Calculated properties

formula & symmetry & system & method & result \\
\hline
TaVC₂ & R3̄m & Mo substitutional on Ta, 1 in every 7 substituted & optB86b-vdW & DOS within ~0.4 eV of EF 0.422 states/eV per atom \\
SrZn₂Si₂ & Imm2 & - & LDA & DOS within ~0.2 eV of EF 0.252 states/eV per atom \\